| Compound | Functional | Remark | Amorphous limit of thermal conductivity (Cahill–Pohl) at room temperature [W/m·K] | Glass-limit thermal conductivity from Cahill's formula for T ≫ Θ_D [W/m·K] | Longitudinal sound velocity [km s⁻¹] | Shear-wave velocity V_S [km s⁻¹] |
|---|---|---|---|---|---|---|
| melt-quenched amorphous Ge30Se42Te28 | r2SCAN+rVV10 | a learned potential made the glass; its conductivities tend to be high | 0.25 | 0.25 | 2.19 | 1.20 |
| melt-quenched amorphous 42TiO2–33.1ZrO2–10.5Nb2O5–14.4SiO2 (mol%) | r2SCAN+rVV10 | a learned potential made the glass | 1.0 | 1.2 | 5.57 | 3.00 |
| melt-quenched amorphous Ge16As9P7Se68 | r2SCAN+rVV10 | a learned potential made the glass; its conductivities tend to be high | 0.26 | 0.27 | 2.23 | 1.21 |
| melt-quenched amorphous Si0.59Mg0.28Zr0.08Y0.05O1.34N0.237 | r2SCAN+rVV10 | a learned potential made the glass | 1.2 | 1.5 | 6.67 | 3.73 |
| melt-quenched amorphous 64.1SnO2–25.4ZnO–10.5In2O3 (mol%) | r2SCAN+rVV10 | a learned potential made the glass | 0.95 | 1.1 | 5.24 | 2.64 |
| amorphous Zr60Si27Sr13 oxide | r2SCAN+rVV10 | a learned potential made the glass | 1.0 | 1.2 | 5.69 | 3.02 |
| melt-quenched amorphous As50Te40Se10 | r2SCAN+rVV10 | a learned potential made the glass; its conductivities tend to be high | 0.27 | 0.27 | 2.31 | 1.24 |
| melt-quenched amorphous Si0.55Al0.45O0.925N0.567 | r2SCAN+rVV10 | a learned potential made the glass | 1.4 | 1.9 | 8.03 | 4.66 |
| melt-quenched amorphous 70.9Ta2O5–10.9Nb2O5–18.2HfO2 (mol%) | r2SCAN+rVV10 | a learned potential made the glass | 0.75 | 0.80 | 4.01 | 2.20 |
| amorphous Ti63Ta24La13 oxide | r2SCAN+rVV10 | a learned potential made the glass | 1.0 | 1.1 | 5.41 | 2.74 |
| melt-quenched amorphous Ge25As17Se44Te14 | r2SCAN+rVV10 | a learned potential made the glass; its conductivities tend to be high | 0.27 | 0.28 | 2.29 | 1.28 |
| melt-quenched amorphous 29.9Ga2O3–57.1SnO2–13ZnO (mol%) | r2SCAN+rVV10 | a learned potential made the glass | 1.0 | 1.2 | 5.52 | 2.84 |
| amorphous Hf60Ti40 oxide | r2SCAN+rVV10 | a learned potential made the glass | 0.99 | 1.1 | 5.18 | 2.66 |
| melt-quenched amorphous Ge36Sb18Si15Se31 | r2SCAN+rVV10 | a learned potential made the glass; its conductivities tend to be high | 0.41 | 0.42 | 3.17 | 1.83 |
| melt-quenched amorphous Si20Te50S30 | r2SCAN+rVV10 | a learned potential made the glass; its conductivities tend to be high | 0.25 | 0.26 | 2.26 | 1.24 |
| amorphous Sb36As28Se36 | r2SCAN+rVV10 | a learned potential made the glass; its conductivities tend to be high | 0.29 | 0.30 | 2.47 | 1.32 |
| amorphous C69Si31 at 2.896 g/cm³ | r2SCAN+rVV10 | a learned potential made the glass | 1.7 | 3.0 | 11.2 | 6.63 |
| melt-quenched amorphous 70.1SiO2–29.9Al2O3 (mol%) | r2SCAN+rVV10 | a learned potential made the glass | 1.1 | 1.4 | 6.23 | 3.60 |
| melt-quenched amorphous Al0.6Y0.26Si0.14O0.92N0.433 | r2SCAN+rVV10 | a learned potential made the glass | 1.3 | 1.6 | 7.12 | 3.85 |
| melt-quenched amorphous Ge21As20S59 | r2SCAN+rVV10 | a learned potential made the glass; its conductivities tend to be high | 0.33 | 0.34 | 2.61 | 1.42 |
| melt-quenched amorphous Ge44Sb24Se32 | r2SCAN+rVV10 | a learned potential made the glass; its conductivities tend to be high | 0.38 | 0.39 | 3.02 | 1.67 |
| melt-quenched amorphous Sb25Ge7Te68 | r2SCAN+rVV10 | a learned potential made the glass; its conductivities tend to be high | 0.23 | 0.24 | 2.23 | 1.17 |
| amorphous P5Se70Te25 | r2SCAN+rVV10 | a learned potential made the glass; its conductivities tend to be high | 0.24 | 0.24 | 2.11 | 1.10 |
| amorphous Ga36In32Zn32 oxide | r2SCAN+rVV10 | a learned potential made the glass | 0.93 | 1.0 | 4.98 | 2.57 |
| melt-quenched amorphous 75ZnO–25In2O3 (mol%) | r2SCAN+rVV10 | a learned potential made the glass | 0.89 | 0.99 | 4.94 | 2.41 |
| melt-quenched amorphous 30.1In2O3–52.9SnO2–16.9Al2O3 (mol%) | r2SCAN+rVV10 | a learned potential made the glass | 1.0 | 1.1 | 5.46 | 2.80 |
| melt-quenched amorphous 54ZrO2–24.8Al2O3–21.2Ta2O5 (mol%) | r2SCAN+rVV10 | a learned potential made the glass | 1.0 | 1.2 | 5.51 | 2.88 |
| melt-quenched amorphous Si0.61Y0.39O1.451N0.236 | r2SCAN+rVV10 | a learned potential made the glass | 1.1 | 1.3 | 6.00 | 3.23 |
| melt-quenched amorphous Ge12Te88 | r2SCAN+rVV10 | a learned potential made the glass; its conductivities tend to be high | 0.23 | 0.23 | 2.15 | 1.15 |
| melt-quenched amorphous Zr0.42Al0.3Hf0.28O1.586N0.176 | r2SCAN+rVV10 | a learned potential made the glass | 1.1 | 1.3 | 5.77 | 3.08 |
| melt-quenched amorphous 59HfO2–13.9Ta2O5–20.5MgO–6.6Al2O3 (mol%) | r2SCAN+rVV10 | a learned potential made the glass | 0.93 | 1.0 | 4.74 | 2.54 |
| melt-quenched amorphous 55Ta2O5–15.3Nb2O5–9.9Bi2O3–19.8GeO2 (mol%) | r2SCAN+rVV10 | a learned potential made the glass | 0.74 | 0.79 | 3.98 | 2.25 |